Within r2SCAN meta-GGA, Cu$_{\mathrm{W}}$ in ReO3-type WO$_{3}$ (sublattice concentration 1/8) is found to have a net magnetic moment of the simulation cell (spin only) of 5 μ_B and a highest spin magnetic moment among all atomic sites of 1.152 μ_B. Neutral V$_{\mathrm{Si}}$ (site 3 of 6) in Si$_{8}$C$_{7}$Ge (space group Pmm2) (64-atom supercell, referenced to the pure elements) was studied in DFT (PBEsol), where its formation energy E$_{f}$ equals 5.74 eV. Ni2Nb4S8Te3Se (space group P1) was studied in r2SCAN+D3(BJ), where its volume per atom equals 20.9 A^3/atom. Sc$_{2}$RuZn$_{2}$(101) (space group I4/mmm) (film 6.3 angstroms in thickness) was studied in HSE06 hybrid DFT, where its E$_{vac}$ − E$_{F}$ equals 3.27 eV. Within SevenNet-0 (machine-learned potential), ScNi$_{5}$Ga$_{7}$ (space group Imm2) is found to have a modulus of rigidity (Hill average) of 31.44 GPa, an E$_{Hill}$ of 87.05 GPa and a Voigt-Reuss-Hill Poisson ratio ν$_{VRH}$ of 0.384. Ge substituting for Sn (site 1 of 2) in Pd12CuSn3 (space group P4/mmm) (1 in 6) was studied in HSE06 hybrid DFT, where its density of states within about 0.4 eV of the Fermi energy equals 0.433 states/eV per atom. Within HISS, neutral V$_{\mathrm{O}}$ (site 1 of 4) in Ag$_{3}$As$_{2}$O$_{8}$ (space group P$\bar{1}$) (cell size N$_{atoms}$ = 26) is found to have a density of states within about 0.4 eV of the Fermi energy of 0.203 states/eV per atom. SrCuGa$_{2}$Al(100) (space group I$\bar{4}$m2) (film 4.2 angstroms in thickness) was studied in MS-B86bl (remark: doubtful: it includes the strain energy of another functional's geometry), where its surface energy γ equals 0.91 J/m². Within r2SCAN meta-GGA, the (010) surface of CuInSTe (space group Cc) (12.4 Å film) is found to have an E$_{vac}$ − E$_{CBM}$ of 4.08 eV. Within HSE06 hybrid DFT, Cs$_{2}$Se(010) (space group Fdd2) (film 4.8 angstroms in thickness) (remark: doubtful: it includes the strain energy of another functional's geometry) is found to have a surface energy γ of 0.04 J/m². Within r2SCAN meta-GGA, YNi$_{2}$Ga (space group P6$_{3}$/mmc) is found to have an E$_{form}$ of -0.56 eV/atom. Within r2SCAN meta-GGA, alpha-HGaO$_{2}$(010) (film 4.5 angstroms in thickness) is found to have a surface energy γ of 1.30 J/m². Within HSE06 hybrid DFT, a neutral Ga vacancy in VNiGa (space group P63/mmc) (36-atom cell) is found to have a density of states within about 0.4 eV of the Fermi energy of 0.531 states/eV per atom. Neutral P$_{\mathrm{i}}$ in Ga$_{3}$BP$_{4}$ (space group Amm2) (32-atom supercell, referenced to the pure elements) was studied in r2SCAN+D4 (remark: doubtful: it includes the strain energy of another functional's geometry), where its formation energy E$_{f}$ equals 1.06 eV. Nb$_{\mathrm{Ta}}$ (next to 6 Ir, 5 Si and 4 Ta) in ZrTa$_{3}$Ir$_{4}$Si$_{4}$ (space group Pm) (sublattice concentration 1/6) was studied in HSE06 hybrid DFT, where its density of states within about 0.4 eV of the Fermi energy equals 0.292 states/eV per atom. Within DFT (PBEsol), Sc$_{4}$C$_{2}$STe (space group Amm2) is found to have a density of states within about 0.4 eV of the Fermi energy of 0.238 states/eV per atom. monoclinic Al8As8GaInSb2 (space group C2) was studied in EV93, where its electron effective mass m* equals 0.18 mₑ. Rb$_{\mathrm{Sr}}$ in SrIn$_{2}$SnO$_{6}$ (space group R3) (sublattice concentration 1/4) was studied in HSE06 hybrid DFT, where its calculated maximum bandgap in the neighbourhood of the Fermi energy equals 2.160 eV, its calculated energy gap between occupied and unoccupied states equals 0.000 eV, its net magnetic moment of the simulation cell (spin only) equals 1 μ_B and its highest spin magnetic moment among all atomic sites equals 0.154 μ_B. Neutral Zr$_{\mathrm{i}}$ in Hf$_{2}$ZrTiO$_{8}$ (space group P$\bar{4}$2m) (cell size N$_{atoms}$ = 24) was studied in DFT (PBEsol), where its calculated maximum bandgap in the neighbourhood of the Fermi energy equals 2.266 eV and its calculated energy gap between occupied and unoccupied states equals 1.100 eV. Neutral V$_{\mathrm{O}}$ (2-fold site) in BaO$_{8}$Cl$_{2}$ (space group Fddd) (44-atom supercell, referenced to the pure elements) was studied in r2SCAN meta-GGA, where its formation energy E$_{f}$ equals 0.32 eV. Within BEEF-vdW, VMoRu(100) (space group P4/nmm) (film 4.5 angstroms in thickness) (remark: doubtful) is found to have a density of states within about 0.2 eV of the Fermi energy of 1.403 states/eV per atom. Within r2SCAN meta-GGA, Se$_{\mathrm{Br}}$ in Rb$_{2}$TeBr$_{4}$I$_{2}$ (space group I4/m) (sublattice concentration 1/20) is found to have a net magnetic moment of the simulation cell (spin only) of 1 μ_B and a highest spin magnetic moment among all atomic sites of 0.562 μ_B. Within HSE06 hybrid DFT, KInSbH(11$\bar{2}$0) (space group R3m) (film 13.6 angstroms in thickness) is found to have a calculated minimum vertical band gap of 1.853 eV. Within HSE06 hybrid DFT, Ga$_{\mathrm{Pt}}$ (next to 3 Pt and 3 Te) in Pt$_{2}$Te$_{3}$ (space group C2/m) (sublattice concentration 1/12) is found to have a density of states within about 0.4 eV of the Fermi energy of 0.268 states/eV per atom.